DFT results

The band of the bend of OH bonded to Hf (one mode per cell) at the reacting site after the step O-Hf(OMe)3* + H2O → O-Hf(OH)(OMe)2* + MeOH (earlier: Hf(OMe)4 monomer binds at O-H and loses OMe as MeOH) on (101) surface of α-cristobalite SiO2 with 4.9 Q³ silanols/nm² (1.6 nm² supercell) was studied in rev-vdW-DF2 (remark: such values missed their lab check in r2SCAN+rVV10; the product may have lower forms; less sure, as it couples to atoms that were held), where its wave number (harmonic) equals 727 cm^-1.

Within rev-vdW-DF2, the band of the torsion of OH bonded to Hf (mixed with the motion of the slab's own bonds; one mode per cell) at the reacting site before the step O-H* + TiCl4 → O-TiCl3* + HCl on hydroxylated (-111)-oriented monoclinic HfO2 surface with 2.3 × 10¹⁴ terminal and 2.3 × 10¹⁴ bridging OH per cm² (1.3 nm² supercell) (remark: such values missed their lab check in r2SCAN+rVV10; less sure, as it couples to atoms that were held) is found to have a wave number (harmonic) of 544 cm^-1.

Within r2SCAN+rVV10, the band of the bend of CH bonded to two C (mixed with the C-C stretch of CH bonded to two C; the 4th highest in wavenumber of 9 such; one mode per cell) at the reacting site after the step Si-H* + SiPh(OMe)3 → Si-SiPh(OMe)2* + MeOH on Si(100)-(2×1)-H phase with all dimers doubly occupied as H–Si–Si–H (1.2 nm² supercell) (remark: the product may have lower forms) is found to have a wave number (harmonic) of 1094 cm^-1.